Simulation summary

We ran hybrid DFT (HSE06) on a Cu_{Pd} center (site 2 of 3) in Sr-Pd compound SrPd12 (#71) (1 in 24) and found that its substitution energy is -0.31 eV.
When bismuth incorporated on the aluminum sublattice in D0c AlPt₃ (1 out of 8) is calculated with r2SCAN+SOC (remark: doubtful: it includes the strain energy of another functional's geometry), the substitution energy is 3.32 eV.
We ran DFT-PBEsol on a Pd_{Mo} center in Mo-Ir compound Mo3Ir (#223) (1 in 24) and found that its substitution energy is 0.25 eV.
We ran SevenNet-0+D3(BJ) (machine-learned potential) on Te substituting for S in 2H-SnS2 (P-3m1) (1 in 18) and found that its substitution energy is 0.50 eV.
When a Sn_{Bi} center in BiSb5Te9 (#156) (1 in 4) is calculated with rVV10, the substitution energy is 0.07 eV.
When a P_{Sb} center (next to 4 Al) in In2Al3As3Sb2 (#44) (1 in 10) is calculated with r2SCAN+SOC (remark: doubtful: it includes the strain energy of another functional's geometry), the substitution energy is -0.80 eV.
We ran DFT-PBEsol on a Cl_{O} center in BaP2O4H4 (#68) (1 in 16) (remark: doubtful: it includes the strain energy of another functional's geometry) and found that its substitution energy is 3.54 eV.
We ran hybrid DFT (HSE06) on a Zn_{In} center (site 3 of 7) in In7N3P3As (#8) (1 in 14) and found that its substitution energy is 0.48 eV.